Computed values

The reaction MoCl5 → MoCl4* + Cl* at a full inhibitor layer of butylsilane (bound by SiH3(nBu) → SiC4H11* + ½ H2; 4.7 per nm²) on bare (110) face of tungsten (lateral cell area 1.48 nm², under 10 Pa of gas) was studied in transition-state theory on r²SCAN+rVV10 (remark: not checked against measurements; from a constrained structure, not a true saddle; other bonds change too; the adsorbed precursor is ionized, so this holds only at about one per cell; the inhibitors move aside, over an unknown barrier; the top is only an upper limit; the top may be a constrained point on the way into the layer; with estimated vibrations), where its common logarithm of the net per-site reaction rate in s⁻¹ at 250 °C, competition from other reactions ignored equals 0.5, its common logarithm of the net per-site reaction rate in s⁻¹ at 400 °C, competition from other reactions ignored equals 0.2 and its common logarithm of the net per-site reaction rate in s⁻¹ at 550 °C, competition from other reactions ignored equals 0.0.